Calculated properties

compound  system  theory  remark  result
amorphous gallium zinc oxide with an atomic Ga:Zn ratio of 5:1  Ga atom (neighbours O at 1.82, 1.86, 1.88 and 1.92 Å; nearest metal Zn at 2.94 Å; 3.13 Å from the defect) at interstitial H (charge +1; as a hydroxyl; nearest metals Ga at 2.4 Å, Zn at 2.6 Å, Ga at 2.6 Å, Zn at 3.1 Å and Ga at 3.1 Å)  r2SCAN ΔSCF  not checked against measurements; a learned potential made the glass; includes a lasting rearrangement of the glass; without the cell's charged background, about 0.2 eV higher per unit of positive charge  Ga 2p core-level binding energy shift relative to the Ga average in the defect-free film 0.27 eV
amorphous indium gallium oxide with an atomic In:Ga ratio of 1:2  metal atom (of those within 4 Å) whose 1s level changes most at an O vacancy (charge +2)  HSE06 ΔSCF on r2SCAN geometries  not checked against measurements; a learned potential made the glass; without the cell's charged background, about 0.2 eV higher per unit of positive charge; some sites include a lasting rearrangement of the glass  Ga 2p BE shift vs. the defect-free film's Ga mean (average of 21 Ga sites) 0.46 eV; minimum Ga 2p core-level shift (CLS) across 21 Ga sites, referenced to the mean Ga binding energy in the defect-free film -0.42 eV; highest gallium 2p binding-energy shift among the 21 sites occupied by gallium, with that element's mean in the defect-free film taken as zero 1.20 eV; mean Ga 2p core-level binding-energy shift over the 3 sites bonded to 3 O (relative to the Ga mean in the defect-free film) 1.14 eV; mean Ga 2p core-level binding-energy shift over the 16 sites bonded to 4 O (relative to the Ga mean in the defect-free film) 0.35 eV; In 3d BE shift vs. the defect-free film's In mean (average of 16 In sites) 0.27 eV